Computed values

H₂O(a) + O(a) → 2 OH(a) step on the NiSi(111) slab with both Ni and Si in the terminating layer by RPBE//rev-vdW-DF2 (remark: a lower minimum lies just before the saddle; the top lies below the separated reactants or products) → activation barrier from the separately adsorbed reactants -0.16 eV
ruthenium monoaluminide in Pm3̄m, Cl at an interstitial site (Clᵢ), energetically preferred site, Cl with 2 Al and 4 Ru neighbors, referenced to Cl₂ gas by r²SCAN (remark: not checked against measurements) → solution energy (without zero-point energy) 4.62 eV, solution energy (with zero-point energy) 4.67 eV